Compound, Symmetry, Method, Remark, HgGaAlTe4–HgGaAlSe4 mixing energy (I-4 endmembers as reference) [meV atom⁻¹]
HgGaAlTe3Se, P1, vdW-DF-cx, doubtful: it includes the strain energy of another functional's geometry, 7.166